First-principles data

- wurtzite beryllia [P6$_{3}$mc, No. 186], B$_{\mathrm{Be}}$, total spin moment of 0 μB in the +1 charge state and 1 μB in the 0 charge state: DD-r2SCAN (remark: one charge is never the lowest (negative U)) generalised configuration coordinate offset ΔQ between the +1 and 0 charge states 2.84 amu^½ Å, peak atomic displacement for the +1/0 charge-state pair 0.69 Å
- zincblende SiGe, Ag$_{\mathrm{Si}}$, chemically ordered alloy, total spin moment of 2 μ_B in the -1 charge state and 1 μ_B in the -2 charge state: r2SCAN meta-GGA (remark: the spin is unsure) generalised configuration coordinate offset ΔQ between the -1 and -2 charge states 1.83 amu^½ Å, peak atomic displacement for the -1/-2 charge-state pair 0.08 Å
- HfZrO$_{4}$ (HZO) [Pc, No. 7], Ta$_{\mathrm{Hf}}$, total spin moment of 1 μB in the -2 charge state and 0 μB in the -3 charge state: HSE06 hybrid DFT (remark: one charge is never the lowest (negative U)) generalised configuration coordinate offset ΔQ between the -2 and -3 charge states 8.42 amu^½ Å, peak atomic displacement for the -2/-3 charge-state pair 0.51 Å
- In replacing Hf near the interface of an amorphous HfO$_{2}$ layer on amorphous InGaZnO$_{4}$, site in the amorphous HfO$_{2}$ film, 0.4 Å off interface 1, CN = 6 (O): HSE06 hybrid DFT (remark: one site in one model; a metastable level; includes a wider rearrangement of the stack; involves a charge at which the stack's own anions bond to each other; not converged with the cell's size; this method missed its lab check; includes rebonding) mass-weighted structural difference between the equilibrium geometries in charge states +1 and 0 19.4 amu^½ Å
- zincblende gallium(III) phosphide, Ta$_{\mathrm{Ga}}$, total spin moment of 2 μB in the 0 charge state and 1 μB in the -1 charge state: HSE06 hybrid DFT (remark: the spin is unsure) generalised configuration coordinate offset ΔQ between the 0 and -1 charge states 0.96 amu^½ Å, peak atomic displacement for the 0/-1 charge-state pair 0.04 Å
- interstitial O atom near the interface of a HfO$_{2}$ layer on Ge(001), 0.5 Å into the Ge from interface 1, the upper (001) face of Ge against HfO2, bonded to 2 Ge at charge +2, bonded to 1 Ge + 1 Hf at charge -2: HSE06 hybrid DFT (remark: one site in one model; one charge is only metastable; includes a wider rearrangement of the stack; not converged with the cell's size; this method missed its lab check; includes rebonding) mass-weighted structural difference between the equilibrium geometries in charge states +1 and 0 6.1 amu^½ Å
- rutile germania, Au$_{\mathrm{Ge}}$, total spin moment of 1 μB in the 0 charge state and 2 μB in the -1 charge state: r2SCAN meta-GGA generalised configuration coordinate offset ΔQ between the 0 and -1 charge states 1.21 amu^½ Å, peak atomic displacement for the 0/-1 charge-state pair 0.11 Å
- wurtzite gallium(III) nitride, P$_{\mathrm{N}}$–H$_{\mathrm{i}}$ complex, spin magnetic moments of 1 and 0 μB in charge states 0 and -1, respectively, metastable in charge state -1: HSE06 hybrid DFT (remark: one charge is never the lowest (negative U)) generalised configuration coordinate offset ΔQ between the 0 and -1 charge states 2.34 amu^½ Å, peak atomic displacement for the 0/-1 charge-state pair 0.52 Å
- interstitial O near the interface of SiO2 on Si(110), 5.7 Å into the amorphous SiO2 from interface 2, bonded to 1 H + 1 O at charge 0, bonded to 1 H + 1 Si at charge -2: HSE06 hybrid DFT (remark: one site in one model; a metastable level; the defect moves or rebonds away from this site; not converged with the cell's size; this method missed its lab check; includes rebonding) mass-weighted structural difference between the equilibrium geometries in charge states -1 and -2 11.5 amu^½ Å
- cubic boron arsenide [F$\bar{4}$3m, No. 216], Ge$_{\mathrm{B}}$, total spin moment of 0 μB in the +1 charge state and 1 μB in the 0 charge state: r2SCAN meta-GGA (remark: one charge would lose its carrier to a band) generalised configuration coordinate offset ΔQ between the +1 and 0 charge states 0.34 amu^½ Å, peak atomic displacement for the +1/0 charge-state pair 0.02 Å
- 4H-silicon carbide, Ge$_{\mathrm{Si}}$–Ti$_{\mathrm{Si}}$ complex, Si_h–Si_k site pair, M(q = 0) = 0 μ_B, M(q = -1) = 1 μ_B: HSE06 hybrid DFT (remark: the pair isn't bound at some charges) generalised configuration coordinate offset ΔQ between the 0 and -1 charge states 0.89 amu^½ Å, peak atomic displacement for the 0/-1 charge-state pair 0.09 Å
- sapphire (aluminum oxide), vanadium replacing Al, total spin moment of 0 μB in the +2 charge state and 1 μB in the +1 charge state: HSE06 hybrid DFT generalised configuration coordinate offset ΔQ between the +2 and +1 charge states 1.24 amu^½ Å, peak atomic displacement for the +2/+1 charge-state pair 0.12 Å
- Zn replacing Hf near the interface of an amorphous HfO$_{2}$ layer on amorphous In$_{3}$GaZn$_{2}$O$_{8}$, site in the amorphous HfO$_{2}$ film, 1.7 Å off interface 2, CN = 6 (O): HSE06 hybrid DFT (remark: one site in one model; a metastable level; involves a charge at which the stack's own anions bond to each other; this method missed its lab check; includes rebonding) mass-weighted structural difference between the equilibrium geometries in charge states 0 and -1 19.4 amu^½ Å
- an O vacancy near the interface of HfO2 on GaAs(110), 4.2 Å into the amorphous HfO2 from interface 1, the upper (110) face of GaAs against HfO2, at a site bonded to 4 Hf: HSE06 hybrid DFT (remark: one site in one model; one charge is only metastable; the glass itself may hold the carrier; the defect moves or rebonds away from this site; includes a wider rearrangement of the stack; a lower structure may be missing; this method missed its lab check; includes rebonding) mass-weighted structural difference between the equilibrium geometries in charge states +2 and 0 21.3 amu^½ Å
- V_O defect in the vicinity of the interface between Al$_{2}$O$_{3}$ and the In-terminated (001) surface of InAs, 4.5 Å into the amorphous Al2O3 from interface 2, the lower cation-terminated (001) face of InAs against Al2O3, at a site bonded to 3 Al: HSE06 hybrid DFT (remark: one site in one model; one charge is only metastable; this method missed its lab check; includes rebonding) mass-weighted structural difference between the equilibrium geometries in charge states +1 and 0 4.4 amu^½ Å
- MgO [Fm-3m], Ga on Mg's site, net spin 1 μB at charge 0 and 0 μB at charge -1: HSE06 hybrid DFT (remark: one charge is never the lowest (negative U)) generalised configuration coordinate offset ΔQ between the 0 and -1 charge states 1.47 amu^½ Å, peak atomic displacement for the 0/-1 charge-state pair 0.13 Å
- cubic indium(III) oxide, Ag$_{\mathrm{In}}$, 6-fold O-coordinated In site, mean distance 2.19 Å, total magnetic moment 0 μB for q = 0 and 1 μB for q = -1: HISS generalised configuration coordinate offset ΔQ between the 0 and -1 charge states 2.13 amu^½ Å, peak atomic displacement for the 0/-1 charge-state pair 0.21 Å
- interstitial H near the polar-face SiO$_{2}$/4H-SiC interfaces, model 3, 1.7 Å into the 4H-SiC from interface 1, the Si face, (0001), of 4H-SiC against SiO2, bonded to 1 C at charge +1, bonded to 3 Si at charge -1: HSE06 hybrid DFT (remark: one site in one model; this method missed its lab check; includes rebonding) mass-weighted structural difference between the equilibrium geometries in charge states +1 and -1 5.1 amu^½ Å
- interstitial O atom near the interface of a GeO$_{2}$ layer on Ge(001), 1.2 Å into the Ge from interface 1, bonded to 2 Ge at charge 0, bonded to 2 Ge at charge -2: HSE06 hybrid DFT (remark: one site in one model; a metastable level; its rebonding leaves an atom further out short of a bond; not converged with the cell's size; its depth differs with its charge; this method missed its lab check) mass-weighted structural difference between the equilibrium geometries in charge states -1 and -2 5.7 amu^½ Å
- c-boron nitride, Mg$_{\mathrm{B}}$, total spin moment of 2 μB in the +1 charge state and 1 μB in the 0 charge state: DD-r2SCAN generalised configuration coordinate offset ΔQ between the +1 and 0 charge states 0.50 amu^½ Å, peak atomic displacement for the +1/0 charge-state pair 0.08 Å
- rutile titania, Ru$_{\mathrm{Ti}}$, spin magnetic moments of 3 and 2 μB in charge states +1 and 0, respectively, metastable in charge state +1: HSE06 hybrid DFT (remark: depends on the cell's size) generalised configuration coordinate offset ΔQ between the +1 and 0 charge states 2.21 amu^½ Å, peak atomic displacement for the +1/0 charge-state pair 0.08 Å
- baddeleyite-type hafnia, N$_{\mathrm{O}}$–N$_{\mathrm{O}}$ complex, at O sites with 3 Hf neighbors (average 2.08 Å) and 3 Hf neighbors (average 2.08 Å), spin moment 2 μB in the +2 charge state and 1 μB in the +1 charge state: DD-r2SCAN (remark: the spin is unsure) generalised configuration coordinate offset ΔQ between the +2 and +1 charge states 2.65 amu^½ Å, peak atomic displacement for the +2/+1 charge-state pair 0.13 Å
- monoclinic zirconium dioxide [P2$_{1}$/c, No. 14], Cd$_{\mathrm{Zr}}$, total spin moment of 0 μB in the 0 charge state and 1 μB in the -1 charge state: r2SCAN meta-GGA (remark: one charge is never the lowest (negative U)) generalised configuration coordinate offset ΔQ between the 0 and -1 charge states 4.36 amu^½ Å, peak atomic displacement for the 0/-1 charge-state pair 0.77 Å
- V_In near the HfO$_{2}$/In-terminated InAs(001) interface, 6.7 Å into the InAs from interface 2, the lower cation-terminated (001) face of InAs against HfO2, at a site bonded to 4 As: HSE06 hybrid DFT (remark: one site in one model; one charge is only metastable; the defect moves or rebonds away from this site; a broken-symmetry spin state; this method missed its lab check; includes rebonding) mass-weighted structural difference between the equilibrium geometries in charge states 0 and -1 22.6 amu^½ Å